First-principles data

At the DFT-PBEsol level, ZrAuGa (C2/m) (remark: without LO-TO splitting) shows a maximum zone-center phonon frequency (no LO-TO splitting) of 236 cm^-1.